{"formula": "YBiO3", "sg": "R-3", "case": "(0001) surface, 9.8 Å film", "xc": "DFT-LDA", "conduction band minimum below the vacuum level [eV]": 3.8}